compound & method & shortest adsorbate-to-substrate Ta–Si bond distance [angstrom] & d_min(Ta_ads-Ta_surf) [angstrom] & shortest adsorbate-to-substrate O–Si bond distance [angstrom] & shortest adsorbate-to-substrate O–Ta bond distance [angstrom] & longest intra-adsorbate Ta-O bond length [angstrom] & longest intra-adsorbate C-O bond length [angstrom] \\
\hline
Ta(CH3O)5 adspecies on the Si termination of TaSi2(10-12) & rev-vdW-DF2 & 2.74 & 2.98 & 1.78 & 2.18 & 2.26 & 1.45 \\